Calculated properties

| Crystal | Symmetry | System | Functional | Remark | Electron affinity [eV] |
|---|---|---|---|---|---|
| Mg3HgSe4 | P-43m | (110) surface, ending in MgHgSe2 over Mg2Se2, from the bulk band edges | r2SCAN+rVV10 | - | 4.65 |
| NaCdSb | Pnma | (001) surface, ending in Na over Sb, from the bulk band edges | hybrid DFT (HSE06) | - | 2.85 |
| FeSbS | P21/c | (010) surface, ending in SbS over Fe, from the bulk band edges | DFT (r2SCAN) | - | 4.24 |
| RuGd₃O₇(101) surface | Cmcm, no. 63 | a half-occupied layer of O termination above O and O, from the bulk band edges | DFT (r2SCAN) | - | 4.86 |
| Sr5Zr3F22 | P21212 | (011) surface, ending in F over 2 F, F and F, from the bulk band edges | hybrid DFT (HSE06) | - | 2.20 |
| cinnabar (HgS) | P3₂21, no. 154 | (112̄0) facet, Hg termination above 2 S and 2 Hg, from the bulk band edges | hybrid DFT (HSE06) | - | 4.11 |
| Sr₅As₂OS(101) surface | P4/mmm, no. 123 | a half-occupied layer of Sr₂O termination above Sr, from the bulk band edges | hybrid DFT (HSE06) | - | 0.66 |
| In₂Cu₂Se₃S(110) surface | C2, no. 5 | Cu termination above Se, from the bulk band edges | DFT (r2SCAN) | - | 4.89 |
| GaAgGeSe₄(001) surface | I4̄, no. 82 | a half-occupied layer of Ge termination above 2 Se, from the bulk band edges | hybrid DFT (HSE06) | - | 3.91 |
| NiNd₂BaO₅(011) surface | Immm, no. 71 | a half-occupied layer of Ba termination above O, from the bulk band edges | hybrid DFT (HSE06) | 4f levels left out | 0.14 |
| CoSi₃P₃(100) surface | P2₁, no. 4 | a half-occupied layer of Si termination above 2 P, Si and Si, from the bulk band edges | hybrid DFT (HSE06) | - | 3.82 |
| CuAs₂(101̄) surface | P2₁/c, no. 14 | Cu termination above As, from the bulk band edges | DFT (r2SCAN) | - | 4.23 |
| BaSiF₆(112̄0) surface | R3̄m, no. 166 | 2 F termination above BaSiF₂, from the bulk band edges | hybrid DFT (HSE06) | - | 0.29 |
| itsiite (CaBa₂Si₄B₂O₁₄) | - | (101) facet, SiO termination above O, from the bulk band edges | DFT (r2SCAN) | - | 0.68 |
| MgAgF₃(011̄2) surface | R3̄c, no. 167 | F termination above Mg, from the bulk band edges | hybrid DFT (HSE06) | - | 3.23 |
| SnRhCuS₄(011) surface | Imma, no. 74 | Sn termination above Cu, from the bulk band edges | DFT (r2SCAN) | - | 3.56 |